Computed values

[rev-vdW-DF2 on r2SCAN+rVV10 geometries] one cobalt atom on an unsupported, defect-free monolayer of 1T-TiS₂ (remark: not checked against measurements): energy barrier for passing through the monolayer from its lowest-energy site = 1.87 eV